First-principles data

- Se (selenium) (#4): AFQMC cohesive energy 2.513 eV/atom; vs expt.: Se (P3121): cohesive energy 2.35 eV per atom (sublimation energy)
- SbGaSSe2 (#160): AFQMC cohesive energy 3.253 eV/atom
- Na2SrSiO4 (#121): AFQMC cohesive energy 5.160 eV/atom
- Ca3N2 (calcium nitride) (#164): AFQMC cohesive energy 3.763 eV/atom
- ZnSiF6 (Fm-3m): AFQMC cohesive energy 4.504 eV/atom
- KClF2 (R-3m): AFQMC cohesive energy 2.712 eV/atom
- MgC2 (magnesium acetylide) (#12): AFQMC cohesive energy 5.261 eV/atom
- AlN (aluminum nitride) (#225): AFQMC cohesive energy 5.658 eV/atom; vs expt.: AlN (wurtzite, P63mc): cohesive energy 5.83 eV per atom